1. Zr2N2O (space group Immm), V substituting for Zr, under +3% of biaxial strain in the (100) plane (on the ordered crystal's own axes), 10% V: DD-RSH-CAM theoretical E_LUMO − E_HOMO 3.502 eV, total spin magnetic moment of the cell 1 μ_B, maximum site-projected spin moment 1.047 μ_B
2. ordered TaW4.5Mo0.5 (space group I4/mmm), neutral tantalum-site vacancy, 24-atom cell: HSE N(E) within ~0.4 eV of EF 0.419 states/eV per atom
3. ZnNiCaSr (space group R3m): r²SCAN+rVV10 (remark: doubtful) ⟨vF⟩ 4.280 10⁵ m/s
4. Pd2LaGeSb (space group Cmme), silicon-on-germanium substitution, 1 in 6: r²SCAN N(E) within ~0.4 eV of EF 0.409 states/eV per atom
5. NaScBi2O6 (space group R3): r²SCAN theoretical E_LUMO − E_HOMO 1.123 eV
6. Sn3Mg4(1 0 0) surface (space group Immm), 6.5 Å film: HSE work function 3.83 eV
7. Au3Sb2 (space group R-3m), lead-on-antimony substitution, 1 in 14: GGA-PBEsol substitution energy 0.09 eV
8. Rb5CuSb2 (space group R-3m): HSE volume per atom 40.7 Å³ per atom